First-principles data

FeCoGa2 (P21, No. 4) was studied in PBEsol, where its mean atomic volume equals 12.3 A^3/atom.
TiHf2TaO8 (Pmmm, No. 47) was studied in LDA (remark: doubtful), where its mean density of states in a window of roughly ±0.4 eV centred on EF equals 0.316 states/eV per atom.
Nb2CN (Imm2, No. 44) (-1.5% biaxial strain parallel to (010)) was studied in r2SCAN, where its mean atomic volume equals 11.1 A^3/atom.
In6Ga6TeS2Se9 (P31m, No. 157) (+1.2% biaxial strain parallel to (0001)) was studied in GLLB-SC, where its calculated direct band gap equals 0.894 eV.
W3MoS2Se6 (Pm, No. 6) was studied in PBEsol+SOC (remark: doubtful), where its effective mass of electrons equals 0.69 mₑ.
Within EAM (force field), TaW6Mo (P2/m, No. 10) is found to have a shear modulus (VRH average) of 139.5 GPa, an isotropic Young's modulus in the Voigt–Reuss–Hill (VRH) scheme of 360.2 GPa, a VRH Poisson's ratio of 0.291, a speed of sound (longitudinal, polycrystalline) of 5.154 km s⁻¹, a transverse elastic wave velocity in the polycrystal of 2.799 km s⁻¹ and a θD from elastic constants of 368.3 K.
GaAlO3 (R3, No. 146) was studied in MACE-MPA-0 (machine-learned potential), where its enthalpy of formation equals -2.51 eV per atom.
Within rev-vdW-DF2, Bi2CoAlO6 (Pmm2, No. 25) (-1.6% biaxial strain parallel to (001)) (remark: not the ground state) is found to have a longest Bi–X distance (X = first-shell neighbor) of 2.321 Å and a strain component in the direction normal to (001) of 1.758 %.
In2GaAlO6 (Cm, No. 8) (under biaxial strain of -3.6% in the (100) plane, other dimensions fixed) was studied in PBEsol, where its effective mass of electrons equals 0.25 mₑ.
Within MACE-MPA-0 (machine-learned potential), Ba3ZrSn2O9 (P4/mmm) (remark: without LO-TO splitting) is found to have a highest optical phonon frequency at Γ of 657 1/cm.
Within PBEsol, Ru3Co2Ga5 (R-3m, No. 166) (-1.5% biaxial strain parallel to (0001)) (remark: doubtful) is found to have a mean density of states in a window of roughly ±0.2 eV centred on EF of 0.551 states/eV per atom.
ordered Hg0.5Zn0.5Te (R3m, No. 160) (+1% biaxial strain parallel to (0001)) was studied in Stillinger-Weber (force field), where its mean atomic volume equals 31.2 A^3/atom.